Crystal & Symmetry & Case & Functional & Remark & Result \\
\hline
GeN$_{8}$Si$_{4}$Sn & Pm & - & GFN1-xTB (tight binding) & without LO-TO splitting & highest optical phonon frequency at Γ 909 cm^-1 \\
Ga$_{4}$H$_{4}$Na$_{3}$Rb & Pm & - & DFT-r2SCAN & - & b-axis lattice constant 4.520 angstrom; conventional-cell β 109.4 degrees; average Na-site bond length (first coordination sphere) 2.896 angstrom \\
TaSn2Pt2Se10 & P-3m1 & +0.8% uniaxial strain along [1-100] & DFT (LDA) & - & near-Fermi-level density of states (DOS, window half-width ≈ 0.4 eV) 0.238 states/eV per atom \\
Ni$_{2}$Sc$_{7}$Te$_{2}$ & Imm2 & uniaxially strained by -3% along [100] & DFT-HSE06 & - & computed bandgap 0.0 eV \\